Computed values

| formula | case | theory | remark | result |
|---|---|---|---|---|
| Si₀.₅Ge₀.₅(100)-2×1 with 1 ML of H (one on every dimer atom) | Cl atom (in Cl3Ga; bonded to Ga, and to Si of the surface) of reacted GaCl3 (inserted into a surface Ge-Si bond), at a coverage of 0.82/nm² | r²SCAN+rVV10 | one random arrangement of the alloy; other products may be lower | r(Cl-Ga) 2.57 Å; interatomic distance of the Cl-Si bond (adsorbate to substrate) 2.13 Å; vertical distance above the highest heavy atom of the adsorbate-free surface 1.9 Å |
| adsorbate-free (111) surface of CoSi₂ with Si/Co/Si as its top three atomic layers | Cl atom (bonded to Ga) of intact adsorbed GaCl3, at a coverage of 0.91/nm² | r²SCAN+rVV10 | partly dissociated, with a bond stretched by over 18%; at best metastable, as a reacted form is lower | r(Cl-Ga) 2.13 Å; vertical distance above the highest heavy atom of the adsorbate-free surface 3.6 Å |